Simulation summary

compound & space group & functional & room-temperature resistivity [μΩ-cm] \\
\hline
Tc5Si3 & I4/mcm, No. 140 & r2SCAN meta-GGA & 146.1 \\
Cu3In & I4/mmm, No. 139 & r2SCAN meta-GGA & 4.3 \\
ErNi6Si4 & P-6m2, No. 187 & r2SCAN meta-GGA & 25.0 \\
Sc3Al8Ge & C2/m & r2SCAN meta-GGA & 11.9 \\
Li2Ni6RhH9 & P-31m, No. 162 & r2SCAN meta-GGA & 17.8 \\
TiBeB & Imma, No. 74 & r2SCAN meta-GGA & 19.9 \\
Ti2Rh5Ga & Pbam & r2SCAN meta-GGA & 47.5 \\
Sc4O5 & I4/m & r2SCAN meta-GGA & 29.9 \\
Hf2O & P-3m1 & r2SCAN meta-GGA & 22.2 \\
CaPt2AuB & P4mm & r2SCAN meta-GGA & 7.6 \\
MgTiB4 & P6/mmm & GGA-PBEsol & 7.6 \\
Ca2Cu3Zn8Al6 & R-3m & r2SCAN meta-GGA & 14.6 \\
Mg2Ni3Ge & R-3m, No. 166 & GGA-PBEsol & 11.4 \\
Ti4N3 & Cmmm, No. 65 & r2SCAN meta-GGA & 29.8 \\
Ta2Nb2V7Ge & P-3m1, No. 164 & r2SCAN meta-GGA & 109.2 \\
ScZrZnGa3Al10 & P4mm & r2SCAN meta-GGA & 12.0 \\